Crystal & Case & Method & Remark & Total reaction energy per atom removed [eV] \\
\hline
bare (0001) surface of α-Al$_{2}$O$_{3}$ & reaction Al* + 3 Hacnac(g) → Al vacancy holding 3 H + Al(acnac)3(g) (acnac = 4-iminopent-2-en-2-olate) at a top Al atom (originally bonded to 3 O), 1.37 nm² supercell & r2SCAN+rVV10 & this method missed its lab check on which materials etch & -2.44 \\